First-principles data

With r2SCAN, we obtain for Al$_{2}$LaN$_{3}$ [Cmc2$_{1}$] a ΔE$_{f}$ of -1.56 eV atom⁻¹.
Calculations on AlC$_{2}$N$_{4}$Na [C2/m] with B3LYP yield a static dielectric constant κ of 8.1.
Calculations on CuO$_{4}$Pt$_{3}$ [Cmmm] with r2SCAN+U yield a theoretical E$_{gap}$ of 0.00 eV.
With r2SCAN, harmonic, we obtain for Ga$_{4}$HfMg$_{3}$Ni$_{8}$ [Pm$\bar{3}$m] a lowest zone-centre optical mode frequency calculated with r2SCAN (negative if imaginary) of 83 1/cm, a maximum Γ-point phonon frequency ω$_{max}$ (r²SCAN, no non-analytic term correction) of 330 1/cm, a lowest cell-doubling phonon frequency (r2SCAN, negative if imaginary) of 27 1/cm, a largest imaginary phonon frequency (r2SCAN, given as negative, 0 if none) of 0 1/cm, a maximum phonon frequency (r2SCAN) of 330 1/cm and a ⟨ω$_{ph}$⟩ (r2SCAN) of 178 1/cm.
With r2SCAN, we obtain for InN$_{3}$Y$_{3}$ [P4/mmm] (spin-orbit: if heavy) a logarithmic average phonon frequency ω$_{log}$ in r2SCAN, including any spin-orbit correction of 14.4 meV, a r2SCAN London penetration depth λ$_{L}$ in the clean limit, including any SOC correction of 92 nm, a ξ$_{0}$ (clean limit, r2SCAN + any SOC correction) of 142 nm, a relative spread of the superconducting gap over the Fermi surface (r2SCAN, with any SOC correction) of 86 % and a λ⟨ω²⟩ (r2SCAN, with any SOC correction) of 432 meV².
Calculations on a (10$\bar{1}$1)-oriented InN$_{2}$Y$_{2}$Zr surface [P6$_{3}$/mmc] with PBEsol yield a surface formation energy of 1.39 J/m2.
Calculations on ScO (scandium monoxide) [P6$_{3}$/mmc] with PBEsol yield a ΔE$_{f}$ of -3.06 eV atom⁻¹.
With r2SCAN, we obtain for Cu$_{2}$LiO$_{3}$ [Pmmn] a magnetic moment of 0.00 μB per atom.
With derived from displacements and Berry phases for the dielectric response (r2SCAN), we obtain for BaMn$_{4}$O$_{12}$Sr$_{3}$ [R$\bar{3}$m] an average polar-mode frequency ⟨ω⟩ of 104 1/cm.
Calculations on MgCdS2 [P3m1] with HSE06 yield a theoretical E$_{gap}$ of 2.32 eV.
Calculations on AuCaSi$_{3}$ [I4mm] with r2SCAN yield a ΔE$_{f}$ of -0.33 eV atom⁻¹.
Calculations on KO$_{2}$V [C2/m] with r2SCAN+U yield a volumetric mass density of 4.10 g/cc and an energy relative to competing phases of 34 meV/atom.
With HSE06+D3, we obtain for CTe2 [Cmce] an ω$_{max}$(Γ) in HSE06 without LO-TO splitting of 1104 1/cm, a HSE06 intensity of the strongest IR band as a share of the total IR intensity of 77 %, an IR intensity of the strongest mode (HSE06) of 2784 km/mol per formula unit, a volume-normalized sum of all IR mode intensities calculated with HSE06 of 39.87 km/mol per Å³ and a frequency ω of the mode with the highest IR intensity at the HSE06 level of 1059 1/cm.
Calculations on Sc4SbSeBr4 [P-3m1] with r2SCAN yield a spectral width of the hyperbolic region of 0.84 eV, a C* of 23, a L* value of 52, an a* of 12, a colour coordinate b* of 20 and a lowest of the three principal plasma energies of 0.03 eV.
Calculations on CaNd$_{3}$Te$_{4}$ [Pm$\bar{3}$m] with r2SCAN yield an energy width ΔE of the transparent range above the lowest plasmon resonance of 0.00 eV, a spectral width of the hyperbolic region of 0.00 eV, a C* of 27, a L* value of 36, an a* of 17 and a colour coordinate b* of -20.
With r2SCAN+rVV10, we obtain for TlSbS4 [Pcca] a magnetic moment of 0.00 μB per atom.
With r2SCAN+rVV10, we obtain for a (111)-oriented CaSnTe$_{2}$ surface [P4/nmm] a surface formation energy of 0.41 J/m2.
With r2SCAN+rVV10, we obtain for a (112)-oriented F$_{6}$NbO$_{2}$ surface [Immm] (remark: perhaps lowered by a distortion) a surface formation energy of 0.09 J/m2.
With Boltzmann equation in r2SCAN, we obtain for BiZrO4 [P-1] a fraction of the phonon thermal conductivity carried by interband tunneling at room temperature (r2SCAN BTE) of 23.45 %, a κ$_{L}$,max/κ$_{L}$,min at room temperature (r2SCAN, BTE) of 1.18, a r2SCAN BTE phonon thermal conductivity κ$_{ph}$ in the direction of poorest heat conduction at room temperature of 2.13 W/m·K, a mean relative spectral width of the phonon modes at room temperature from Boltzmann transport theory at the r²SCAN level of 3.16 % and a r2SCAN direction-averaged lattice thermal conductivity κ$_{L}$ at room temperature of 2.3 W/m·K.
With r2SCAN, we obtain for As$_{2}$BiCs$_{4}$KSi [P2$_{1}$/m] a volumetric mass density of 4.21 g/cc, an energy relative to competing phases of 27 meV/atom and a cohesive energy of the solid of 2.35 eV atom⁻¹.
With r2SCAN, we obtain for the (0001) surface of ZrSnTe3 [R-3] an E$_{vac}$ − E$_{VBM}$ of 4.49 eV.
Calculations on Cs2SnTe4 [C2] with r2SCAN+rVV10 yield a magnetic moment of 0.00 μB per atom.
With r2SCAN, we obtain for orthorhombic zinc germanium nitride [Pna2$_{1}$] (temperature: 300) a phonon thermal conductivity along the c axis at room temperature from r2SCAN Boltzmann transport calculations of 66.70 W/m·K.
Calculations on LiMgN$_{4}$WY [Pc] with r2SCAN yield an ε$_{elec}$ from r2SCAN of 5.11.